Computed values

1. triclinic InB3AsPSb2 (P1): DFT-HSE06 hole mass (harmonic mean over directions) 0.202 m_e, energy of mixing from InB3P2Sb2 and InB3As2Sb2 in the C2 structure 0.985 meV/atom